{"formula": "Nb-W compound Nb2W5", "sg": "R-3m", "case": "(0001)-oriented surface, film thickness 12.9 Å", "xc": "optB88-vdW", "density of states within about 0.2 eV of the Fermi level [states/eV per atom]": 0.703}
{"formula": "Fe4RhPd4", "sg": "I4/mmm", "xc": "r²SCAN", "density of states within about 0.2 eV of the Fermi level [states/eV per atom]": 0.639, "spin polarisation near the Fermi level [%]": -53.50, "largest spin moment on one atom [μB]": 3.332}
{"formula": "ordered Sb2S0.5Te2.5", "case": "neutral Te vacancy (site 5 of 5) in a sheet, supercell of 20 atoms", "xc": "HSE", "remark": "doubtful", "electron affinity [eV]": 4.38}
{"formula": "SnPbSSe", "sg": "P2/m", "case": "neutral Se vacancy, supercell of 32 atoms", "xc": "HISS+SOC", "theoretical widest gap near the Fermi level [eV]": 0.263, "theoretical gap between filled and empty levels [eV]": 0.263}